1. interstitial H in amorphous In2O3 (in cells of 150 atoms): DD-PBE0 (remark: a learned potential made the glass; the activation energy is too high, to judge by measurements on In-Ga-Zn oxides) standard deviation over samples of the long-range migration barrier from the deepest site (charge +1) 0.11 eV
2. oxygen vacancy in amorphous Ga–Zn–O (Ga:Zn = 5:1): DD-PBE0 (remark: a learned potential made the glass; not checked against measurements) standard deviation over samples of the long-range migration barrier from the deepest site (charge +2) 0.21 eV